| Formula | System | Method | Remark | ΔE_sub [eV] |
|---|---|---|---|---|
| chalcopyrite zinc germanium phosphide | Ir-on-Zn substitution, on 1 of 8 sublattice sites | GGA-PBEsol | doubtful | 0.74 |